[HSE06] a Si dangling bond (backed by two N and one O) near the interface of Si2N2O on Si(001), 3.4 Å into the amorphous Si2N2O from interface 2, total charge 0, reaction: Si• + HF → Si-F + H (remark: one path at one site in one model; the released atom ends up bonded, not free; an end point may not be fully relaxed; the path dips below its start; the reactants have a lower arrangement; not checked against measurements): IS energy referenced to the separated reactants, neutral dangling bond and gas-phase HF = 0.36 eV
[HISS] a Ge dangling bond (backed by two Ge and one O) near the interface of GeO2 on Ge(001), 0.9 Å into the Ge from interface 1, total charge 0, reaction: Ge• + HF → Ge-F + H (remark: one path at one site in one model; not checked against measurements): IS energy referenced to the separated reactants, neutral dangling bond and gas-phase HF = -0.03 eV, energy of the separated products relative to the separated reactants = 1.30 eV